DFT results

(0 1 0) Ge₅SSe₂Te₂ surface (Cm, no. 8), 6.0-Å-thick slab by optB88-vdW (remark: doubtful: the cell's symmetry or starting geometry may have kept it from a lower structure) → conduction band minimum below the vacuum level 4.4 eV
HfTiO₄ (hafnium titanate) (C2/m, no. 12), (1 0 0) facet, 15.2-Å-thick slab by WC → conduction band minimum below the vacuum level 3.6 eV
In₂SeS (P3m1, no. 156), nanosheet, number of layers: 3 by r2SCAN+D3(BJ) (remark: doubtful) → conduction band minimum below the vacuum level 4.7 eV
Zr₃SeS₅, nanosheet by GGA-PBE → conduction band minimum below the vacuum level 5.2 eV
(1 0 0) Ge₄Si surface (C2/m, no. 12), H-terminated 17.1 Å slab by LDA (remark: doubtful: the cell's symmetry or starting geometry may have kept it from a lower structure) → conduction band minimum below the vacuum level 3.9 eV
(1 0 0) Al₃B₂P₅ surface (Imm2, no. 44), 3.6-Å-thick slab by GGA-PBE → conduction band minimum below the vacuum level 4.2 eV
(1 1 0) thortveitite-type indium digermanate surface, 15.7-Å-thick slab by GGA-PBEsol → conduction band minimum below the vacuum level 5.8 eV
ZrSSe (P3̄m1, no. 164), nanosheet, number of layers: 3 by HSE (remark: doubtful) → conduction band minimum below the vacuum level 5.1 eV